Simulation summary

HSE06 on r²SCAN geometries gives an H atom (neighbours Zn at 1.67 Å (which has 4 O), In at 1.91 Å (5 O); nearest O at 2.31 and 2.31 Å) with the most spin in its sphere at interstitial H (charge 0; as H on metal; nearest metals Zn at 1.7 Å, In at 1.9 Å, Ga at 2.8 Å, Zn at 2.8 Å and In at 2.9 Å) in amorphous InGaZnO₄ (remark: a learned potential made the glass; the structure isn't a minimum in HSE06; this form is never the stable one in HSE06) a net s spin on the atom (in its PAW sphere) of 0.193 electrons. r2SCAN meta-GGA gives a Ga atom (neighbours O at 1.77, 1.88, 1.90 and 1.92 Å; nearest metal Ga at 2.79 Å; 2.38 Å from the defect) at an O vacancy holding two H (charge +1; as two H on metals; the missing O was bonded to 2 Ga and 1 Zn; nearest metals Ga at 2.0 Å, Zn at 2.0 Å, Ga at 2.4 Å, Zn at 3.1 Å and Ga at 3.2 Å) in amorphous Ga-Zn oxide (Ga:Zn = 1:1) (remark: a learned potential made the glass; the structure isn't a minimum in HSE06; this form is never the stable one in HSE06) a net s spin on the atom (in its PAW sphere) of -0.001 electrons, a net p spin on the atom (in its PAW sphere) of 0.000 electrons and a net d spin on the atom (in its PAW sphere) of 0.002 electrons. r2SCAN meta-GGA gives an In atom (neighbours O at 2.10, 2.10, 2.12, 2.21 and 2.27 Å; nearest metal Zn at 3.26 Å; 2.6 Å from the defect) at an O vacancy (charge +1; the missing O was bonded to 2 In and 2 Zn; nearest metals In at 1.8 Å, Zn at 2.3 Å, In at 2.6 Å, Zn at 3.2 Å and Zn at 3.3 Å) in amorphous indium zinc oxide with an atomic In:Zn ratio of 1:3 (remark: a learned potential made the glass; it may ionize in a larger cell; this form is never the stable one in HSE06) a net s spin on the atom (in its PAW sphere) of 0.003 electrons, a net p spin on the atom (in its PAW sphere) of 0.002 electrons and a net d spin on the atom (in its PAW sphere) of 0.003 electrons. LAK on r²SCAN geometries predicts that an O atom (neighbours Ga at 1.84 Å (which has 3 O), In at 2.21 Å (5 O), In at 2.32 Å (6 O), In at 2.37 Å (5 O); 2.76 Å from the defect) at an O vacancy (charge +1; the missing O was bonded to 3 In and 1 Ga; nearest metals Ga at 1.8 Å, In at 2.3 Å, In at 2.4 Å, In at 3.2 Å and In at 3.7 Å) in amorphous indium gallium oxide with an atomic In:Ga ratio of 3:1 (remark: a learned potential made the glass; it may ionize in a larger cell; this form is never the stable one in HSE06) has a net s spin on the atom (in its PAW sphere) of 0.006 electrons and a net p spin on the atom (in its PAW sphere) of 0.047 electrons. LAK on r²SCAN geometries gives a Ga atom (neighbours O at 1.83, 1.84 and 1.88 Å; H at 1.58 Å; nearest metal Ga at 2.97 Å; 1.58 Å from the defect) at an O vacancy holding one H (charge 0; as H on metal; the missing O was bonded to 2 In and 1 Ga; nearest metals Ga at 1.8 Å, In at 2.3 Å, In at 2.6 Å, In at 3.7 Å and In at 3.7 Å) in amorphous indium gallium oxide with an atomic In:Ga ratio of 1:1 (remark: a learned potential made the glass; it may ionize in a larger cell; this form is never the stable one in HSE06) a net s spin on the atom (in its PAW sphere) of 0.011 electrons, a net p spin on the atom (in its PAW sphere) of 0.013 electrons and a net d spin on the atom (in its PAW sphere) of 0.001 electrons. r2SCAN meta-GGA predicts that an In atom (neighbours O at 2.06, 2.12, 2.15, 2.18 and 2.57 Å; nearest metal Ga at 3.08 Å; 2.17 Å from the defect) at an O vacancy (charge +1; the missing O was bonded to 3 In; nearest metals In at 1.9 Å, In at 2.2 Å, In at 2.3 Å, Ga at 3.0 Å and Zn at 3.1 Å) in amorphous phase of In-Ga-Zn-O with 4:2:3 cation stoichiometry (remark: a learned potential made the glass; it may ionize in a larger cell; this form is never the stable one in HSE06) has a net s spin on the atom (in its PAW sphere) of 0.022 electrons, a net p spin on the atom (in its PAW sphere) of 0.016 electrons and a net d spin on the atom (in its PAW sphere) of 0.005 electrons. LAK on r²SCAN geometries gives a Zn atom (neighbours O at 1.90, 1.96 and 2.02 Å; nearest metal Zn at 2.79 Å; 1.71 Å from the defect) with the most spin in its sphere at an O vacancy (charge +1; the missing O was bonded to 4 Zn; nearest metals Zn at 1.7 Å, Zn at 2.1 Å, Zn at 2.1 Å, Zn at 2.6 Å and Zn at 3.2 Å) in amorphous gallium zinc oxide with an atomic Ga:Zn ratio of 1:2 (remark: a learned potential made the glass; this form is never the stable one in HSE06) a net s spin on the atom (in its PAW sphere) of 0.072 electrons, a net p spin on the atom (in its PAW sphere) of 0.064 electrons and a net d spin on the atom (in its PAW sphere) of 0.000 electrons. HSE06 on r²SCAN geometries predicts that an O atom (neighbours Ga at 1.83 Å (which has 3 O), Zn at 1.95 Å (4 O), In at 2.16 Å (6 O); 2.6 Å from the defect) at an O vacancy (charge +1; the missing O was bonded to 1 In, 1 Ga and 1 Zn; nearest metals Ga at 1.6 Å, Zn at 1.7 Å, In at 2.3 Å, Zn at 3.4 Å and In at 3.5 Å) in amorphous In-Ga-Zn oxide (In:Ga:Zn = 5:1:3) (remark: a learned potential made the glass; it may ionize in a larger cell; this form is never the stable one in HSE06) has a net s spin on the atom (in its PAW sphere) of 0.006 electrons and a net p spin on the atom (in its PAW sphere) of 0.050 electrons.